Calculated properties

Calculations on (dimethylamino)trimethylsilane adsorbed on amorphous Si$_{3}$N$_{4}$ film surface with NH$_{2}$ and NH site densities of 4.3 and 4.3 nm⁻², respectively (1.16 nm² cell) with r2SCAN+rVV10 (remark: one patch of a glass that a learned potential made; the slab has a lower form) yield a shortest distance from the molecule's N to the surface's H of 2.12 Å and a net Bader charge of the adsorbed molecule of 0.01 e.
Calculations on gaseous SiHClI (name: chloroiodosilyl radical) with PBE0-D3(BJ)//ωB97X-D3(BJ) (remark: not checked against measurements) yield a vertical ionization energy of 8.55 eV, a vertical electron affinity of 1.60 eV, an adiabatic electron affinity of 2.47 eV and an anion vertical detachment energy of 3.07 eV.
Calculations on 3C-SiC (space group F-43m) with 1.56% of the Si atoms replaced by Ga (7.6×10²⁰ cm⁻³) (periodic array of neutral dopants, at the undoped r2SCAN lattice, no spin-orbit coupling) with TASK on r2SCAN geometries (remark: the same calculation in HSE06 missed its lab check) yield an optical effective mass of the holes of 0.737 m_e and a unscreened plasma energy of 1.19 eV.
With PBEsol on r2SCAN geometries, we obtain for Sb on Se's site at the intrinsic stacking fault on (111) in ZnSe [F-43m] (charge -1) (remark: not checked against measurements) a segregation energy (on the site nearest the fault plane, negative if bound, from the side of the polar fault on which the guest's energy is lower) of 0.012 eV and a segregation energy (on the lowest site near the fault, negative if bound, from the side of the polar fault on which the guest's energy is lower) of 0.004 eV.
Calculations on a (110) superlattice of rock-salt MgO and BeO (3 and 1 cation planes in turn, stress-free, space group Pm, pseudocubic axes a ≤ b, single domain at 0 K and fixed strain) with r2SCAN+rVV10 with its own Born charges and ε∞ (remark: not checked against measurements; r2SCAN+rVV10 misses the rise in permittivity seen in real (Be,Mg)O films) yield a static permittivity along a of 8.26, a static permittivity along b of 8.26 and a static permittivity along c of 9.77.
With LDA, we obtain for rutile TiO2 with 1 Mg for Ti and 1 O vacancy in 8 formula units (lowest arrangement found, (101) film clamped to the lattice of SnO2, space group P1, the ideal rutile cell's axes) (remark: not checked against measurements; for one orientation of the dopants; the cell is polar, so this may be a frozen ferroelectric's response; undoped rutile TiO2 comes out much too soft; includes local shifts around the defects) an ionic polarization from formal charges of 19.4 μC/cm².
With transition-state theory on optB88-vdW//r2SCAN+rVV10, we obtain for the reaction Mo(CO)6 → Mo(CO)5* + CO at a full inhibitor layer of hexafluoroacetylacetone (enol) (bound by Hhfac + OH* → C5HO2F6* + H2O; 2.7 per nm²), less one molecule per cell, on amorphous Al$_{2}$O$_{3}$ surface with an OH density of 7.2 nm⁻² (1.11 nm² cell, gas at 10 Pa) (remark: not checked against measurements; an unconfirmed saddle; one patch of a glass that a learned potential made; the slab has a lower form; with estimated vibrations) a log10 of the net rate per site in s⁻¹, ignoring competing reactions (150 °C) of -16.7, a log10 of the net rate per site in s⁻¹, ignoring competing reactions (250 °C) of -13.6 and a log10 of the net rate per site in s⁻¹, ignoring competing reactions (350 °C) of -11.4.
Calculations on SiI$_{3}$N(C(CH$_{3}$)(NCH(CH$_{3}$)$_{2}$))(CH(CH$_{3}$)$_{2}$)* dissociation to I* + SiI$_{2}$N(C(CH$_{3}$)(NCH(CH$_{3}$)$_{2}$))(CH(CH$_{3}$)$_{2}$)* over the nickel-terminated (100) facet of δ-Ni$_{2}$Si (lattice constants b < a < c) with harmonic transition-state theory on r2SCAN+rVV10//rev-vdW-DF2 (remark: the same calculation in rev-vdW-DF2 missed its lab check on barriers; further bonds break past the saddle) yield a log10 of the backward rate constant in s⁻¹ (300 °C, per site at unit coverages) of -8.3 and a log10 of the reaction probability per collision from the gas (300 °C) of 0.0.